Experiment gives Mn3Ge (D0_22, I4/mmm) a saturation moment per atom of 0.23 μB (298 K, composition Mn3.4Ge). Mn3Ge [P63/mmc] was studied in GGA-PBEsol, where its total magnetic moment per atom equals 1.09 μB per atom.